DFT results

[DFT (LDA)] In1 Sc2 Zr1 (space group Pmm2, no. 25): density of states within about 0.2 eV of the Fermi energy = 0.956 states/eV per atom, ⟨vF⟩ = 2.366 10⁵ m/s
[DFT-r2SCAN] O1 P2 Zr2 (space group C2/m, no. 12): density of states within about 0.2 eV of the Fermi energy = 0.146 states/eV per atom
[DFT-HSE06] Al2 Ti3 Zn1 (space group P4/mmm, no. 123): density of states within about 0.2 eV of the Fermi energy = 0.527 states/eV per atom, VRH shear modulus G = 81.51 GPa, aggregate Young's modulus Y (VRH) = 198.7 GPa, elastic stiffness c11 = 224.6 GPa, elastic stiffness c12 = 58.02 GPa, elastic stiffness c13 = 75.91 GPa
[DFT-PBEsol] Cu1 Ga1 Mg4 (space group I422, no. 97): density of states within about 0.2 eV of the Fermi energy = 0.404 states/eV per atom, Drude plasma energy ħω_p averaged over directions = 6.552 eV, intraband plasma frequency ωp (E ∥ ab) = 6.527 eV, ωp ∥ c = 6.603 eV, mean ρ0 × λ over crystal directions = 10.72 10⁻¹⁶ Ω m², product of resistivity and electron mean free path in the ab plane = 10.58 10⁻¹⁶ Ω m²
[rev-vdW-DF2] C3 Nb2 Ti2 (space group R3m, no. 160), in the Nb2V2C3 lattice: density of states within about 0.2 eV of the Fermi energy = 0.458 states/eV per atom
[LAK] Nb1 Ru3 (space group I4/mmm, no. 139): density of states within about 0.2 eV of the Fermi energy = 0.976 states/eV per atom, ⟨vF⟩ = 4.803 10⁵ m/s
[OFR2] As2 C2 Hf1 Ti3 (space group P3m1, no. 156): density of states within about 0.2 eV of the Fermi energy = 0.659 states/eV per atom
[DFT-r2SCAN] Co1 Rh1 Ru2 (space group P2/m, no. 10), in the Ru2RhPt lattice: density of states within about 0.2 eV of the Fermi energy = 1.135 states/eV per atom, ⟨vF⟩ = 3.793 10⁵ m/s, spin polarisation in the vicinity of the Fermi level = -6.73 %, maximum spin magnetic moment on a single atom = 2.252 Bohr magnetons, Drude plasma energy ħω_p averaged over directions = 6.871 eV, mean ρ0 × λ over crystal directions = 5.746 10⁻¹⁶ Ω m²
[HISS] LaNi3Cu2 (space group P6/mmm), -1.2% biaxial strain in the (0001) plane: density of states within about 0.2 eV of the Fermi energy = 0.277 states/eV per atom, energy difference ΔE with respect to the unstrained lattice = 3.331 meV/atom, mean in-plane stress (negative in compression) = -3.223 GPa
[r2SCAN+SOC] Ir3 Ru1 (space group I4/mmm, no. 139): density of states within about 0.2 eV of the Fermi energy = 0.889 states/eV per atom, ⟨vF⟩ = 6.225 10⁵ m/s
[DFT-r2SCAN] Ag1 Cu3 Y2 (space group P4mm, no. 99): density of states within about 0.2 eV of the Fermi energy = 0.382 states/eV per atom, Drude plasma energy ħω_p averaged over directions = 4.343 eV, intraband plasma frequency ωp (E ∥ ab) = 4.715 eV, ωp ∥ c = 3.482 eV, mean ρ0 × λ over crystal directions = 16.10 10⁻¹⁶ Ω m², product of resistivity and electron mean free path in the ab plane = 13.77 10⁻¹⁶ Ω m²
[LDA (VWN)] Ru2IrSi3 (space group P4/mmm): density of states within about 0.2 eV of the Fermi energy = 0.501 states/eV per atom
[r2SCAN+SOC] SnGeSi (space group P-3m1): density of states within about 0.2 eV of the Fermi energy = 0.022 states/eV per atom
[DFT (LDA)] La2BiO2 (space group I4/mmm), +2.25% shear strain between [001] and [100]: density of states within about 0.2 eV of the Fermi energy = 0.156 states/eV per atom, energy difference ΔE with respect to the unstrained lattice = 0.991 meV/atom, τ = 0.628 GPa
[DFT-r2SCAN] Ir3 Ru3 W2 (space group Amm2, no. 38): density of states within about 0.2 eV of the Fermi energy = 0.470 states/eV per atom
[DFT-HSE06] C3 Si2 Ta1 (space group P3m1, no. 156), +1% uniaxial strain parallel to [0001]: density of states within about 0.2 eV of the Fermi energy = 0.270 states/eV per atom, energy difference ΔE with respect to the unstrained lattice = 1.544 meV/atom, uniaxial tensile stress (negative in compression) = 4.163 GPa
[r2SCAN+SOC] Ge1 Nb2 Si3 W2 (space group Pm, no. 6): density of states within about 0.2 eV of the Fermi energy = 0.431 states/eV per atom
[r2SCAN+SOC] Cu1 Mo5 Nb1 Pt1 (space group Pmm2, no. 25): density of states within about 0.2 eV of the Fermi energy = 1.004 states/eV per atom
[DFT-r2SCAN] ordered PdSi0.75Ge0.25 (space group Pm, no. 6): density of states within about 0.2 eV of the Fermi energy = 0.231 states/eV per atom
[r2SCAN+SOC] Mo3 Nb2 Ru4 (space group P-3m1, no. 164): density of states within about 0.2 eV of the Fermi energy = 0.936 states/eV per atom
[SCAN] PdAu3 (space group Pmm2) (remark: doubtful): density of states within about 0.2 eV of the Fermi energy = 0.352 states/eV per atom, ⟨vF⟩ = 8.488 10⁵ m/s
[MS-PBEl] BaReN3 (space group Cmcm): density of states within about 0.2 eV of the Fermi energy = 0.332 states/eV per atom
[DFT-PBEsol] C4 Ta3 Zr1 (space group P-6m2, no. 187): density of states within about 0.2 eV of the Fermi energy = 0.440 states/eV per atom, VRH shear modulus G = 145.7 GPa, aggregate Young's modulus Y (VRH) = 377.5 GPa, elastic stiffness c11 = 549.4 GPa, elastic stiffness c12 = 171.6 GPa, elastic stiffness c13 = 202.1 GPa
[LAK] Sn2Ge3C (space group P3m1), -1.2% biaxial strain in the (10-10) plane: density of states within about 0.2 eV of the Fermi energy = 0.082 states/eV per atom